{"compound": "C11H10Cl2N2O4", "space_group": "P-1, triclinic", "method": "r2SCAN+rVV10", "carbon 2p occupation number per atom": 2.5, "centroid of the occupied C 2p PDOS (E_VBM = 0) [eV]": -5.52, "hydrogen 1s occupation number per atom": 0.6, "centroid of the occupied H 1s PDOS (E_VBM = 0) [eV]": -6.29, "oxygen 2p occupation number per atom": 4.6, "centroid of the occupied O 2p PDOS (E_VBM = 0) [eV]": -4.83}